Relaxed structures from a DFT study of these cases:
- interstitial I in IrSi (Pnma)
- a neutral Ir vacancy in IrSi (Pnma)
- I trapped at a vacancy of Ir in IrSi (Pnma)
- a neutral Si vacancy in IrSi (Pnma)
- I trapped at a vacancy of Si in IrSi (Pnma)
- I migration by the interstitial mechanism in IrSi (Pnma); at rest I takes a site of Si and pushes that atom out

They can include metastable forms, forms that only their symmetry keeps from distorting, and reference structures, such as a clean host or a free molecule. Many lattices were held, and may come from another functional. Learned potentials proposed many of the starting structures, and made any amorphous part.

A supercell (1 I, 48 Ir and 48 Si atoms), relaxed in r2SCAN:
97
Lattice="0 9.7849 6.2728 0 -9.7849 6.2728 11.097 0 6.2728" pbc="T T T"
Ir 0.053 0.926 1.324
Si 1.072 0.858 3.505
Si 1.126 3.988 3.537
Si 0.965 -2.446 3.575
Ir 2.752 -4.037 4.433
Ir 2.752 -0.855 4.433
Ir 2.797 2.404 4.405
Ir 0.017 -7.318 5.03
Ir 5.548 -0.792 5.014
Ir 0.017 2.426 5.03
Ir 5.508 2.41 4.978
Si 3.788 -5.67 5.87
Si 3.824 -2.446 5.879
Si 3.788 0.779 5.87
Si 3.793 4.065 5.879
Si 9.322 0.952 6.011
Si 1.876 -7.361 6.681
Si 1.821 -4.125 6.684
Si 1.823 -0.766 6.684
Si 1.876 2.47 6.68
Si 7.223 2.471 6.665
Si 1.755 5.724 6.667
Si 7.331 -0.779 6.764
Ir 5.557 -5.708 7.548
Ir 5.557 0.817 7.548
Ir 5.569 4.18 7.537
Ir 0.085 -5.871 7.551
Ir 5.596 -2.446 7.566
Ir 0.085 0.979 7.551
Ir 0.053 3.967 7.597
Ir 2.821 -9.057 8.119
Ir 2.834 -5.701 8.123
Ir 2.784 -2.446 8.081
Ir 2.834 0.811 8.123
Ir 8.331 4.027 8.146
Ir 2.821 4.165 8.119
Ir 2.713 7.339 8.112
Ir 8.325 0.958 8.156
Ir 8.332 -2.445 8.263
Si 10.08 -4.171 8.895
Si 10.08 -0.72 8.896
Si 4.54 -7.388 8.95
Si 4.564 -4.073 9.002
Si 4.564 -0.818 9.002
Si 4.54 2.497 8.951
Si 4.53 5.763 9.046
Si 4.53 8.915 9.047
Si 10.094 2.406 9.106
Si 10.113 5.203 9.149
Si 6.505 -8.979 9.781
Si 6.464 -5.785 9.767
Si 1.126 0.906 9.81
Si 6.463 0.894 9.767
Si 1.072 4.035 9.778
Si 6.505 4.088 9.781
Si 1.261 -2.446 9.884
Si 6.517 -2.446 9.864
Si 6.594 7.339 9.897
Ir 8.279 -4.424 10.64
Ir 8.279 -0.467 10.641
Ir 8.269 -7.375 10.727
Ir 2.777 -4.133 10.683
Ir 2.777 -0.759 10.682
Ir 2.796 2.49 10.678
Ir 8.269 2.484 10.727
Si 9.34 -2.446 10.831
Ir 8.297 5.471 10.798
Ir 8.296 9.207 10.797
Ir 11.056 -4.266 11.228
Ir 5.541 -4.138 11.236
Ir 5.541 -0.754 11.236
Ir 11.056 -0.626 11.229
Ir 5.508 2.484 11.25
Ir 5.548 5.685 11.286
Ir 11.075 5.353 11.386
Si 3.778 -2.446 12.11
Si 9.334 -5.806 12.219
Si 3.793 0.828 12.151
Si 9.334 0.915 12.22
Si 9.287 7.339 12.163
Si 9.322 3.942 12.284
Si 7.332 -4.088 12.898
Si 1.756 -0.83 12.939
Si 7.332 -0.803 12.899
Si 7.222 2.422 12.938
Si 7.331 5.673 13.038
I 10.443 -2.445 13.23
Ir 5.475 -2.446 13.822
Ir 5.569 0.714 13.81
Ir 11.044 7.34 13.8
Ir 8.129 -2.446 14.35
Ir 8.331 0.867 14.419
Ir 8.325 3.935 14.429
Si 10.112 -0.309 15.423
Si 10.094 2.487 15.379
Ir 10.068 -2.446 16.174
Ir 11.075 -0.459 17.659

A supercell (1 I, 48 Ir and 48 Si atoms), relaxed in r2SCAN:
97
Lattice="0 9.7849 6.2728 0 -9.7849 6.2728 11.097 0 6.2728" pbc="T T T"
Ir 0.073 1.023 1.286
Si 1.11 0.91 3.526
Si 1.073 4.052 3.525
Si 1.264 -2.445 3.673
Ir 2.778 -4.153 4.41
Ir 2.778 -0.738 4.41
Ir 2.794 2.471 4.414
Ir 0.013 -7.347 5.03
Ir 5.54 -0.754 4.97
Ir 5.522 2.439 4.98
Ir 0.013 2.457 5.03
Ir 0.01 5.506 5.015
Si 3.767 -2.445 5.833
Si 3.791 -5.719 5.894
Si 3.791 0.828 5.893
Si 9.344 0.907 5.938
Si 3.817 4.09 5.855
Si 1.847 -7.294 6.66
Si 1.761 -4.064 6.686
Si 1.761 -0.826 6.685
Si 7.264 -0.685 6.685
Si 1.847 2.402 6.659
Si 7.261 2.478 6.651
Si 1.885 5.605 6.677
Ir 5.484 -2.445 7.54
Ir 5.564 4.071 7.536
Ir 0.04 -5.723 7.617
Ir 5.557 -5.717 7.555
Ir 0.04 0.831 7.617
Ir 5.557 0.827 7.555
Ir 0.072 3.871 7.559
Ir 8.17 -2.445 7.913
Ir 2.833 -8.906 8.124
Ir 2.814 -5.668 8.123
Ir 2.719 -2.445 8.122
Ir 2.814 0.777 8.123
Ir 8.325 0.935 8.141
Ir 2.833 4.013 8.124
Ir 8.329 4.013 8.15
Ir 2.749 7.34 8.079
Si 4.548 -7.328 9.001
Si 4.547 -4.045 9.006
Si 4.547 -0.845 9.006
Si 4.548 2.437 9.002
Si 4.546 5.708 8.991
Si 4.546 8.971 8.991
Si 10.094 -4.62 9.141
Si 10.093 -0.271 9.14
Si 10.099 2.541 9.095
Si 6.494 -8.922 9.766
Si 6.498 -5.714 9.801
Si 6.627 -2.446 9.819
Ir 10.051 -2.446 9.825
Si 1.073 0.842 9.799
Si 6.499 0.823 9.801
Si 1.111 3.983 9.799
Si 6.495 4.031 9.767
Si 6.525 7.339 9.829
Si 0.949 -2.446 9.905
Ir 8.286 -7.312 10.72
Ir 2.784 -4.067 10.695
Ir 2.784 -0.824 10.695
Ir 2.794 2.423 10.687
Ir 8.286 2.422 10.72
Ir 8.301 5.43 10.652
Ir 8.3 9.25 10.652
Ir 8.298 -4.315 10.756
Ir 8.298 -0.576 10.755
Ir 5.539 5.648 11.243
Ir 5.561 -4.055 11.255
Ir 5.561 -0.836 11.255
Ir 0.008 -0.614 11.288
Ir 5.522 2.455 11.253
Ir 11.079 -4.396 11.362
Ir 11.079 -0.495 11.361
Si 8.758 7.34 11.733
Si 3.804 -2.446 12.135
Si 9.303 -2.445 12.129
Si 3.817 0.803 12.128
Si 9.343 3.988 12.21
Si 9.335 -5.817 12.273
Si 9.335 0.925 12.272
Si 1.885 -0.711 12.949
Si 7.26 2.417 12.924
Si 7.315 -4.089 12.991
Si 7.316 -0.803 12.992
Si 7.265 5.579 12.958
I 10.692 7.34 13.317
Ir 5.55 -2.446 13.833
Ir 11.046 -2.442 13.821
Ir 5.564 0.822 13.808
Ir 8.296 -2.447 14.45
Ir 8.329 0.882 14.422
Ir 8.325 3.96 14.414
Si 10.083 -4.084 15.28
Si 10.08 -0.806 15.282
Si 10.099 2.352 15.368

A supercell (1 I, 48 Ir and 48 Si atoms), relaxed in r2SCAN:
97
Lattice="0 9.7849 6.2728 0 -9.7849 6.2728 11.097 0 6.2728" pbc="T T T"
Si 0.987 0.791 3.482
Si 1.04 3.973 3.513
Si 0.978 -2.438 3.553
Ir 2.764 2.247 4.309
Ir 2.825 -4.109 4.372
Ir 2.773 -0.852 4.395
Ir 0.033 -4.158 4.915
Ir 5.556 -0.826 5.016
Ir 5.551 2.321 4.989
Ir 0.01 5.4 5.106
Si 3.821 -2.468 5.847
Si 3.799 3.689 5.774
Si 3.823 -5.671 5.904
Si 3.794 0.716 5.881
Si 9.295 0.842 5.921
Si 1.712 -4.093 6.61
Si 1.774 -0.835 6.642
Si 1.767 2.354 6.612
Si 7.299 2.391 6.631
Si 1.805 -7.27 6.715
Si 7.313 -0.814 6.688
Si 1.46 5.675 6.926
Si 3.931 5.705 6.888
Ir 5.546 -5.659 7.607
Ir 5.548 -2.47 7.621
Ir 0.005 0.814 7.554
Ir 5.551 0.814 7.567
Ir 11.095 0.853 7.576
Ir 5.533 4.013 7.592
Ir 2.794 -2.52 8.041
Ir 2.744 7.43 8.045
Ir 2.782 -8.975 8.091
Ir 2.782 0.792 8.077
Ir 8.317 0.828 8.124
Ir 8.289 3.923 8.133
Ir 2.782 3.961 8.059
Ir 2.776 -5.561 8.16
Ir 8.331 -2.377 8.153
Si 10.102 -4.087 8.904
Si 4.561 -7.341 8.965
Si 4.572 -0.801 8.994
Si 10.071 -0.76 9.034
Si 4.56 2.402 9.045
Si 10.085 2.434 9.034
Si 4.547 8.998 9.033
Si 4.584 -4.076 9.093
Si 4.715 5.708 9.172
Si 1.002 0.954 9.743
Si 6.545 -9.02 9.773
Si 6.549 0.852 9.782
Si 1.01 4.033 9.776
Si 6.557 -5.739 9.869
I 1.008 -2.492 9.94
Si 6.593 -2.421 9.873
Si 6.6 4.058 9.879
Si 6.615 7.362 9.851
Ir 2.774 -0.494 10.638
Ir 8.297 -7.392 10.697
Ir 8.381 -4.11 10.71
Ir 8.311 -0.722 10.687
Ir 8.314 2.401 10.706
Ir 2.784 2.523 10.685
Ir 8.391 5.721 10.698
Ir 8.325 9.006 10.71
Ir 2.919 -4.197 10.904
Ir 11.092 -0.744 11.248
Ir 11.091 -7.328 11.296
Ir 5.644 -4.069 11.32
Ir 5.549 -0.729 11.262
Ir 5.549 2.442 11.294
Ir 11.092 2.406 11.253
Ir 5.631 5.732 11.337
Si 3.756 -2.147 11.93
Si 9.315 -5.752 12.13
Si 9.32 -2.41 12.067
Si 9.34 7.371 12.137
Si 9.318 0.832 12.177
Si 3.797 0.944 12.194
Si 9.273 4.019 12.165
Si 7.317 -0.763 12.898
Si 1.746 -0.718 12.921
Si 7.423 -4.083 13.01
Si 7.288 2.447 12.954
Si 7.383 5.721 13.027
Ir 11.082 -5.731 13.832
Ir 11.036 -2.366 13.754
Ir 5.557 0.796 13.833
Ir 11.082 3.884 13.849
Ir 11.08 7.489 13.785
Ir 5.514 -2.39 13.862
Ir 8.296 -2.315 14.384
Ir 8.312 0.831 14.401
Ir 8.312 4.013 14.414
Si 9.856 -4.121 15.076
Si 10 -0.709 15.261
Si 10.047 2.408 15.343
Ir 11.068 -0.554 17.574

A supercell (1 I, 48 Ir and 48 Si atoms), relaxed in r2SCAN:
97
Lattice="0 9.7849 6.2728 0 -9.7849 6.2728 11.097 0 6.2728" pbc="T T T"
Ir 0.013 0.948 1.267
Si 1.065 0.915 3.493
Si 1.07 4.1 3.518
Si 0.961 -2.442 3.566
Ir 2.756 -4.051 4.419
Ir 2.773 -0.859 4.43
Ir 2.787 2.529 4.396
Ir 0.032 -0.631 4.913
Ir 0.041 -7.332 4.992
Ir 5.564 -0.846 4.987
Ir 0.041 2.514 5.01
Ir 5.515 2.621 4.985
Ir 0.007 5.624 5.012
Si 3.746 0.823 5.803
Si 9.334 0.852 5.824
Si 3.751 -5.692 5.856
Si 3.78 -2.45 5.878
Si 3.747 4.137 5.892
Si 1.779 -4.064 6.625
Si 7.264 2.463 6.603
Si 1.835 -7.314 6.707
Si 1.752 -0.833 6.656
Si 7.333 -0.796 6.654
Si 1.829 2.462 6.7
Si 1.777 5.731 6.685
Ir 5.536 -5.579 7.526
Ir 5.555 -2.45 7.536
Ir 5.508 0.778 7.471
Ir 0.042 -5.704 7.555
Ir 0.01 0.838 7.595
Ir 0.041 4.088 7.581
Ir 5.524 4.053 7.578
Ir 0.004 -2.566 7.668
Ir 8.317 0.939 8.025
Ir 2.786 -9.025 8.119
Ir 2.801 -5.599 8.122
Ir 2.748 -2.462 8.117
Ir 8.341 -2.439 8.097
Ir 2.756 0.753 8.125
Ir 8.337 4.011 8.123
Ir 2.792 4.128 8.141
Ir 2.768 7.344 8.148
Si 10.149 -0.763 8.849
Si 4.477 2.399 8.947
Si 4.515 -7.247 8.97
Si 10.113 -4.091 8.998
Si 4.526 -3.992 9.039
Si 4.489 -0.848 8.966
Si 10.124 2.487 9.035
Si 4.506 8.909 9.043
Si 4.536 5.67 9.062
Si 6.482 0.803 9.616
Si 6.509 -5.653 9.758
Si 6.63 -2.442 9.769
Si 1.037 0.811 9.834
Si 1.051 4.044 9.797
Si 6.492 4.009 9.822
Si 6.458 -8.856 9.944
Si 0.977 -2.469 9.881
Si 6.566 7.216 9.96
Ir 8.31 -0.547 10.47
Ir 8.297 9.042 10.518
Ir 8.291 -4.283 10.633
Ir 8.315 -7.317 10.65
Ir 2.775 -4.008 10.719
Ir 2.738 -0.91 10.702
Ir 2.817 2.441 10.705
Ir 8.312 2.483 10.684
Ir 8.319 5.571 10.736
Ir 11.095 -4.208 11.23
Ir 5.527 -0.869 11.184
Ir 5.545 -3.996 11.261
Ir 5.563 2.264 11.258
Ir 5.529 5.632 11.282
I 9.267 -2.369 12.069
Si 3.696 0.751 12.14
Si 9.519 0.952 12.11
Si 9.322 7.339 12.053
Si 9.359 -5.799 12.176
Si 3.801 -2.434 12.217
Si 7.133 0.519 12.181
Si 9.382 4.065 12.203
Si 7.206 -4.253 12.934
Si 7.246 2.792 12.909
Si 7.34 5.741 12.937
Si 1.711 -0.838 12.971
Ir 11.087 7.274 13.807
Ir 5.59 -2.546 13.906
Ir 5.514 0.8 13.929
Ir 8.311 1.105 14.257
Ir 8.359 4.121 14.418
Ir 8.328 -2.838 14.511
Si 7.196 -0.861 14.458
Si 10.169 -0.817 15.268
Si 10.159 2.481 15.311
Si 10.136 -4.208 15.379
Ir 11.047 -0.77 17.559

A supercell (1 I, 48 Ir and 48 Si atoms), relaxed in r2SCAN:
97
Lattice="0 9.7849 6.2728 0 -9.7849 6.2728 11.097 0 6.2728" pbc="T T T"
Ir 0.007 0.969 1.279
Si 1.044 0.926 3.511
Si 1.03 4.129 3.518
Si 0.972 -2.446 3.553
Ir 2.74 -4.073 4.441
Ir 2.796 -0.861 4.407
Ir 2.757 2.538 4.419
Ir 5.579 -0.774 4.913
Ir 0.06 -0.667 4.901
Ir 0.022 -7.346 4.982
Ir -0.001 -4.191 4.959
Ir 5.518 2.506 4.963
Ir 0.02 2.551 5.019
Si 3.726 0.822 5.801
Si 3.742 -5.692 5.883
Si 3.798 -2.445 5.851
Si 9.361 0.862 5.863
Si 3.743 4.107 5.897
Si 1.772 -4.06 6.649
Si 1.787 -0.83 6.641
Si 7.274 2.466 6.584
Si 1.796 -7.292 6.676
Si 7.325 -0.775 6.674
Si 1.776 2.453 6.7
Si 1.761 5.706 6.679
Si 1.744 8.963 6.737
Ir 5.526 -5.666 7.545
Ir 5.54 -2.44 7.527
Ir 5.491 0.817 7.487
Ir 0.014 -5.663 7.556
Ir 5.516 4.025 7.55
Ir 0.014 4.1 7.58
Ir 2.768 -8.935 8.124
Ir 2.775 -5.636 8.126
Ir 2.752 -2.454 8.116
Ir 8.323 -2.453 8.113
Ir 2.736 0.783 8.122
Ir 8.305 0.982 8.053
Ir 8.328 4.038 8.125
Ir 2.765 4.084 8.149
Ir 2.744 7.304 8.143
Si 10.146 -0.751 8.835
Si 4.516 8.919 8.934
Si 4.483 -7.253 9.031
Si 10.12 -4.061 9.01
Si 4.528 -4.025 9.011
Si 4.508 -0.842 8.972
Si 4.476 2.413 8.981
Si 10.111 2.511 9.042
Si 4.487 5.589 9.115
Si 6.445 0.806 9.633
Si 6.521 -8.903 9.804
Si 6.514 -5.701 9.774
Si 6.609 -2.472 9.78
Si 1.027 0.791 9.835
Si 1.002 4.037 9.789
Si 6.525 4.062 9.789
Si 1.008 -2.449 9.865
Si 6.539 7.274 9.925
Ir 8.332 -0.562 10.427
Ir 8.319 -7.369 10.601
Ir 8.336 9.111 10.649
Ir 8.291 -4.281 10.657
Ir 2.765 -4.055 10.702
Ir 2.818 -0.893 10.716
Ir 2.795 2.472 10.704
Ir 8.327 2.524 10.742
Ir 8.303 5.619 10.723
Ir 5.535 -4.076 11.222
Ir 5.577 2.425 11.219
Ir 5.615 -0.922 11.29
Ir 0.022 -0.801 11.297
Ir 5.522 5.63 11.289
Ir 11.088 5.682 11.28
Si 7.154 0.709 12.002
I 9.271 -2.372 12.052
Si 3.695 0.799 12.123
Si 9.546 0.914 12.08
Si 9.302 7.372 12.075
Si 9.356 -5.814 12.151
Si 3.755 -2.483 12.195
Si 9.361 4.122 12.211
Si 7.217 -4.271 12.916
Si 7.307 5.762 12.926
Si 7.326 2.759 13.049
Si 6.844 -0.98 13.645
Ir 5.479 0.954 13.816
Ir 11.076 7.291 13.815
Ir 5.487 -2.763 13.854
Ir 11.092 -2.513 13.933
Ir 11.072 0.732 13.865
Ir 8.236 0.83 14.235
Ir 8.353 4.232 14.437
Ir 8.245 -2.704 14.507
Si 10.133 2.43 15.249
Si 10.082 -0.838 15.316
Si 10.098 -4.142 15.361

A supercell (1 I, 47 Ir and 48 Si atoms), relaxed in r2SCAN:
96
Lattice="0 9.7849 6.2728 0 -9.7849 6.2728 11.097 0 6.2728" pbc="T T T"
Si 1.04 -2.506 3.528
Si 1.04 4.136 3.527
Si 1.331 0.815 3.832
Ir 2.783 -4.088 4.434
Ir 2.804 -0.988 4.408
Ir 2.803 2.619 4.408
Ir 0.006 -4.098 4.984
Ir 5.552 -0.909 4.975
Ir 0.024 -0.841 4.961
Ir 0.024 2.472 4.961
Ir 5.552 2.54 4.975
Ir 0.006 5.727 4.984
Si 3.775 0.815 5.766
Si 3.809 -5.706 5.87
Si 3.811 -2.499 5.927
Si 3.811 4.129 5.927
Si 1.792 -4.042 6.643
Si 1.792 5.672 6.642
Si 1.874 -7.24 6.68
Si 7.279 -0.901 6.676
Si 1.791 -0.838 6.673
Si 1.792 2.468 6.674
Si 7.279 2.531 6.676
Ir 5.572 -5.675 7.538
Ir 0.047 -5.534 7.544
Ir 5.466 0.815 7.53
Ir 0.047 7.164 7.544
Ir 5.575 -2.491 7.562
Ir 0.025 -2.42 7.564
Ir 0.025 4.05 7.564
Ir 5.575 4.121 7.562
I 10.771 0.815 7.659
Ir 8.184 0.816 7.975
Ir 2.742 -8.969 8.131
Ir 2.814 -5.614 8.127
Ir 2.801 -2.47 8.144
Ir 8.341 -2.528 8.138
Ir 2.726 0.814 8.082
Ir 2.801 4.101 8.144
Ir 8.341 4.157 8.138
Ir 2.814 7.243 8.126
Si 4.561 -7.312 8.991
Si 4.555 -4.071 9.031
Si 4.538 -0.815 8.982
Si 4.538 2.445 8.982
Si 4.555 5.701 9.031
Si 4.56 8.942 8.99
Si 10.099 -4.159 9.052
Si 10.062 -1.151 9.121
Si 10.061 2.78 9.121
Si 6.54 -5.658 9.759
Si 1.027 -2.426 9.824
Si 6.549 -2.436 9.808
Si 0.999 0.815 9.826
Si 6.528 0.815 9.779
Si 1.027 4.056 9.823
Si 6.549 4.066 9.808
Si 6.54 7.288 9.759
Si 6.544 -8.97 9.873
Ir 8.308 -7.12 10.658
Ir 2.783 -4.067 10.706
Ir 8.318 -4.076 10.7
Ir 2.772 -0.822 10.693
Ir 8.317 -0.823 10.707
Ir 2.771 2.453 10.692
Ir 8.317 2.453 10.707
Ir 8.318 5.706 10.699
Ir 8.309 8.749 10.659
Ir 11.088 -7.333 11.304
Ir 5.548 -4.071 11.253
Ir 5.551 -0.808 11.252
Ir 5.551 2.438 11.253
Ir 5.548 5.701 11.253
Si 9.007 -8.97 11.829
Si 3.808 -2.449 12.142
Si 3.785 0.815 12.148
Si 9.33 0.815 12.142
Si 9.366 -5.658 12.188
Si 9.334 -2.451 12.158
Si 9.334 4.081 12.158
Si 9.367 7.287 12.188
Si 7.32 -4.054 12.906
Si 7.32 5.685 12.905
Si 1.874 -0.915 12.954
Si 7.311 -0.813 12.969
Si 7.311 2.443 12.97
Ir 5.572 -2.479 13.811
Ir 5.534 0.815 13.849
Ir 11.064 0.814 13.834
Ir 8.341 -2.487 14.379
Ir 8.293 0.814 14.444
Ir 8.341 4.119 14.378
Si 10.099 -3.996 15.324
Si 10.067 -0.808 15.276
Si 10.067 2.437 15.275
Ir 11.089 -0.822 17.577

A supercell (1 I, 47 Ir and 48 Si atoms), relaxed in r2SCAN:
96
Lattice="0 9.7849 6.2728 0 -9.7849 6.2728 11.097 0 6.2728" pbc="T T T"
Si 1.039 -2.456 3.55
Si 1.026 4.08 3.558
Si 1.225 0.808 3.652
Ir 2.764 -4.083 4.427
Ir 2.8 -0.893 4.413
Ir 2.801 2.519 4.416
Ir 0.009 -0.793 4.944
Ir 0.004 2.393 4.926
Ir 5.543 -0.904 4.967
Ir 5.555 2.532 4.984
Si 3.812 0.816 5.826
Si 3.775 -5.703 5.879
Si 3.781 -2.469 5.902
Si 3.789 4.092 5.901
Si 7.32 -0.808 6.63
Si 1.858 -7.261 6.692
Si 1.794 -4.062 6.667
Si 1.774 -0.802 6.664
Si 1.765 2.435 6.651
Si 7.341 2.411 6.705
Si 1.794 5.683 6.664
I 10.5 0.825 7.005
Ir 0.033 -2.494 7.532
Ir 0.028 4.124 7.524
Ir 0.022 -5.66 7.593
Ir 5.551 -5.638 7.554
Ir 5.558 -2.391 7.561
Ir 5.543 0.792 7.557
Ir 5.564 4.023 7.566
Ir 0.029 7.29 7.591
Ir 2.755 -8.952 8.114
Ir 2.795 -5.648 8.138
Ir 2.792 -2.42 8.134
Ir 8.323 -2.441 8.146
Ir 2.754 0.825 8.111
Ir 2.793 4.038 8.128
Ir 8.326 4.126 8.15
Ir 2.797 7.262 8.136
Ir 8.281 0.682 8.285
Si 4.567 -7.301 8.994
Si 4.525 -4.026 9.008
Si 4.523 -0.793 9.047
Si 4.54 2.413 9.035
Si 4.528 5.654 9.004
Si 4.556 8.937 8.983
Si 10.101 -4.077 9.053
Si 10.007 -0.99 9.122
Si 9.985 2.612 9.098
Si 6.487 -5.626 9.762
Si 1.043 -2.489 9.78
Si 6.523 -2.437 9.806
Si 0.995 0.823 9.84
Si 1.041 4.125 9.775
Si 6.531 4.069 9.805
Si 6.485 7.255 9.754
Si 6.487 -8.968 9.881
Si 6.516 0.806 9.905
Ir 8.274 -6.993 10.677
Ir 2.762 -4.081 10.701
Ir 8.286 -4.036 10.71
Ir 2.751 -0.789 10.719
Ir 2.759 2.428 10.712
Ir 8.289 5.681 10.71
Ir 8.274 8.63 10.66
Ir 8.299 -0.916 10.809
Ir 8.301 2.54 10.784
Ir 11.054 -7.18 11.227
Ir 5.512 -4.057 11.261
Ir 11.091 -4.081 11.273
Ir 5.532 -0.865 11.3
Ir 5.543 2.493 11.297
Ir 5.513 5.688 11.259
Ir 11.093 5.727 11.274
Si 9.333 -5.604 12.228
Si 3.765 -2.454 12.15
Si 9.33 -2.489 12.211
Si 3.809 0.82 12.16
Si 9.281 0.816 12.163
Si 9.331 4.124 12.195
Si 9.343 7.246 12.219
Si 7.267 -4.096 12.924
Si 7.271 5.745 12.921
Si 1.861 -0.883 12.984
Si 7.309 -0.848 13.043
Si 7.315 2.483 13.048
Ir 5.548 -2.508 13.823
Ir 11.061 0.826 13.835
Ir 5.569 0.817 13.854
Ir 8.333 -2.564 14.409
Ir 8.33 4.223 14.407
Ir 8.321 0.814 14.555
Si 10.076 -0.905 15.177
Si 10.058 2.548 15.18
Si 10.104 -4.067 15.33
Si 9.342 0.819 17.061
Ir 11.056 -0.958 17.497

A supercell (1 I, 48 Ir and 47 Si atoms), relaxed in r2SCAN:
96
Lattice="0 9.7849 6.2728 0 -9.7849 6.2728 11.097 0 6.2728" pbc="T T T"
Ir 0.009 0.798 1.281
Si 1.004 -2.421 3.511
Si 1.02 0.713 3.489
I 1.045 4.078 3.676
Ir 2.773 -4.019 4.39
Ir 2.772 -0.837 4.415
Ir 2.791 2.239 4.471
Ir -0.001 -7.398 4.957
Ir 0.001 -4.019 4.959
Ir 5.54 -0.826 4.995
Ir 5.546 2.44 4.988
Si 3.741 4.078 5.812
Si 3.807 -2.461 5.876
Si 3.816 0.734 5.93
Si 9.306 0.806 5.873
Si 1.764 -7.369 6.622
Si 1.764 -4.051 6.627
Si 1.784 -0.849 6.649
Si 7.298 -0.838 6.665
Si 1.765 2.381 6.745
Si 7.315 2.436 6.669
Si 1.764 5.772 6.749
Ir 0.004 4.073 7.522
Ir 5.53 4.076 7.542
Ir 5.544 -5.708 7.572
Ir 5.563 -2.467 7.563
Ir 0.009 -2.427 7.555
Ir 0.005 0.709 7.585
Ir 5.57 0.797 7.567
Ir 0.006 7.451 7.586
Ir 2.8 -5.714 8
Ir 2.797 -8.953 8.11
Ir 2.796 -2.46 8.11
Ir 8.323 -2.446 8.127
Ir 2.795 0.734 8.128
Ir 8.314 0.763 8.124
Ir 2.752 4.074 8.097
Ir 8.314 4.072 8.109
Ir 2.795 7.423 8.128
Si 9.966 2.365 8.94
Si 4.557 -7.344 9.027
Si 4.555 -4.072 9.026
Si 10.11 -4.058 8.968
Si 4.567 -0.835 9.019
Si 10.053 -0.807 9.044
Si 4.536 2.444 8.983
Si 4.535 5.71 8.982
Si 4.566 8.989 9.019
Si 6.555 -8.966 9.819
Si 6.572 -5.708 9.826
Si 6.555 -2.451 9.818
Si 1.019 -2.346 9.762
Si 1.004 0.79 9.783
Si 6.543 0.823 9.813
Si 0.999 4.076 9.821
Si 6.551 4.078 9.786
Si 6.544 7.331 9.812
Ir 8.329 -7.354 10.694
Ir 8.33 -4.063 10.694
Ir 2.791 -3.869 10.744
Ir 2.772 -0.794 10.688
Ir 8.295 -0.812 10.704
Ir 2.773 2.387 10.662
Ir 8.328 2.456 10.701
Ir 8.33 5.699 10.698
Ir 8.296 8.963 10.704
Ir 5.548 -4.071 11.262
Ir 5.54 -0.807 11.267
Ir 11.074 -0.824 11.27
Ir 5.552 2.461 11.253
Ir 5.552 5.694 11.253
Ir 11.066 2.176 11.355
Ir 11.068 5.977 11.359
Si 9.329 -5.709 12.111
Si 9.308 -2.438 12.146
Si 3.809 0.829 12.148
Si 3.786 4.077 12.061
Si 9.368 4.077 12.135
Si 3.816 -2.365 12.203
Si 9.281 0.787 12.179
Si 9.283 7.367 12.179
Si 7.317 -4.069 12.944
Si 1.784 -0.78 12.921
Si 7.297 -0.793 12.937
Si 7.316 2.462 12.951
Si 7.316 5.692 12.951
Ir 11.059 -5.718 13.785
Ir 5.57 -2.427 13.84
Ir 5.563 0.835 13.836
Ir 8.314 -2.391 14.396
Ir 8.323 0.815 14.4
Ir 8.334 4.077 14.395
Si 9.964 -4.002 15.203
Si 10.107 2.426 15.244
Si 10.054 -0.822 15.315
Ir 11.075 -0.807 17.542
